Calculated properties

HSE06+D3 gives C2H5N11O2 [P-1, triclinic] (at a pressure of 4.5 GPa) a longest N bond length in the first coordination shell of 1.345 Å and a ΔV/V0 of -15.87 %.
r2SCAN+D3(BJ) predicts that C6H4ClNO [P2_1, monoclinic] (biaxially strained by -1% in the (100) plane) has a longest N bond length in the first coordination shell of 1.220 Å and a strain component in the direction normal to (100) of 0.844 %.
HSE06+D3 gives C10H8BCl2N2 [P-1] a longest N bond length in the first coordination shell of 1.517 Å.
HSE06 predicts that ordered Si0.5Ge1.5N2O [P1, triclinic] (biaxially strained by +4.5% in the (001) plane) has a longest N bond length in the first coordination shell of 1.871 Å and a strain component in the direction normal to (001) of -2.890 %.
r²SCAN gives Ca3YNP2 [Immm, orthorhombic] (uniaxial [001] strain of +0.75%) a longest N bond length in the first coordination shell of 2.567 Å and a mean strain normal to the load axis of -0.123 %.
r2SCAN+D3(BJ) gives C6H7N3O3 [P2_1/c, monoclinic] (biaxially strained by +1.6% in the (001) plane) a longest N bond length in the first coordination shell of 1.037 Å and a strain component in the direction normal to (001) of -1.236 %.
r²SCAN gives TaNbN2 [Imm2] (+2.4% biaxial strain in the (001) plane) a longest N bond length in the first coordination shell of 2.275 Å and a strain component in the direction normal to (001) of -1.219 %.
HSE06 gives ZnN6 [C2, monoclinic] (biaxially strained by +1.6% in the (010) plane) a longest N bond length in the first coordination shell of 1.222 Å and a strain component in the direction normal to (010) of -1.273 %.